DFT results

At the r²SCAN+rVV10 level, tetragonal ScInSe3 (I41/amd) shows a formation energy of -1.3 eV/atom. According to DFT (r2SCAN), tetragonal PdAgGa2 (P42/mnm) has a formation energy of -0.2 eV/atom. According to r²SCAN+rVV10, triclinic CuIn3Te5 (P1) has a formation energy of -0.4 eV/atom. According to DFT (r2SCAN), NaMn3CrTe5 (Ama2) has a formation energy of -0.6 eV/atom. At the DFT (r2SCAN) level, orthorhombic Cu2Zn2O3 (Cmc21) shows a formation energy of -1.1 eV/atom. According to DFT (r2SCAN), LaYTiO5 (P4/mmm) has a formation energy of -3.5 eV/atom. According to DFT (r2SCAN), triclinic CuPt2ScO6 (P-1) has a formation energy of -1.4 eV/atom. At the hybrid DFT (HSE06) level, orthorhombic TlFeO(CO3) (Pnma) shows a formation energy of -1.4 eV/atom. According to r²SCAN+rVV10, tetragonal LiZn2AlTe4 (I-42m) has a formation energy of -0.7 eV/atom. According to r²SCAN+U, monoclinic HfTi2O5 (C2/m) has a formation energy of -3.4 eV/atom. At the r²SCAN+rVV10 level, monoclinic YZrAsS5 (P21) shows a formation energy of -1.5 eV/atom. According to DFT (r2SCAN), monoclinic CaMg5Bi3 (P2/m) has a formation energy of -0.4 eV/atom. According to r²SCAN+U, tetragonal Mn2MoO6 (P42/mnm) has a formation energy of -1.9 eV/atom. At the hybrid DFT (HSE06) level, monoclinic BeNiAlO4 (P21/c) shows a formation energy of -2.3 eV/atom. According to r²SCAN+U, orthorhombic Co3(AsO4)2 (cobalt(II) arsenate) (Amm2) has a formation energy of -1.4 eV/atom. As measured, Co3(AsO4)2 (phase not stated) has a formation enthalpy of -1864.3 kJ/mol (298.15 K). At the r²SCAN+U level, triclinic Cu2NiO3 (P-1) shows a formation energy of -0.9 eV/atom. According to r²SCAN+rVV10, TiSbTe4 (C2/m) has a formation energy of -0.4 eV/atom. According to DFT (r2SCAN), Sr2MgAlN3 (P41) has a formation energy of -1.1 eV/atom. At the r²SCAN+rVV10 level, triclinic IrSbTe4 (P1) shows a formation energy of -0.1 eV/atom. At the r²SCAN+U level, monoclinic MgTi3O4 (C2/m) shows a formation energy of -2.7 eV/atom. According to DFT (r2SCAN), orthorhombic GaHfN (Cccm) (no spin) has a formation energy of -1.2 eV/atom. According to DFT (r2SCAN), triclinic Fe16Al6GeO32 (P1) has a formation energy of -2.0 eV/atom. At the DFT (r2SCAN) level, L-antimony(III) oxyfluoride (Pnma) shows a formation energy of -1.9 eV/atom. According to DFT (r2SCAN), CoPdSn (P4/nmm) (no spin) has a formation energy of 0.0 eV/atom.